{"compound": "Ni2MgP2", "space_group": "I4/mmm", "system": "Ni-site Fe, substitution level 1/10", "method": "LDA", "mean density of states in a window of roughly ±0.4 eV centred on E_F [states/eV per atom]": 0.465}
{"compound": "ZnMg5", "space_group": "P4/mmm", "system": "neutral interstitial H, 54 atoms/cell", "method": "HSE06", "mean density of states in a window of roughly ±0.4 eV centred on E_F [states/eV per atom]": 0.338}